DFT results

ordered Mg0.75Zn0.25O (space group Pmma) by HSE06 with spin-orbit coupling where it matters, at 300 K => m*_DOS,e (HSE06) 0.34 m_e